{"formula": "FeZn2(001) slab", "sg": "#63", "case": "6.3 Å thick layer", "xc": "r²SCAN", "mean nearest-neighbour (NN) spacing [Å]": 2.558, "z_max − z_min of the slab's atomic positions [Å]": 4.722, "shortest nearest-neighbor distance [Å]": 2.443}